Computed values

Q: What does r²SCAN give for Ni2HfO4 [I41/a]?
A: The B$_0$ is 247 GPa.

Q: What does r²SCAN give for tapiolite-(Mn) (MnO$_6$Ta$_2$)?
A: The mass density is 8.05 g/cm^3, the energy above the convex hull of competing phases is 8 meV atom⁻¹ and the E$_{coh}$ per atom is 6.91 eV/atom.
As measured, MnO6Ta2 (manganotantalite, Pbcn) has a density of 8.003 g/cm³ (given as specific gravity).